AgOsO₃ (F4̄3m), V_O⁰, O-rich by r2SCAN → formation energy 3.27 eV
Rh₂HfGa (I4/mmm), V_Ga⁰, Ga-rich by r2SCAN → formation energy 2.68 eV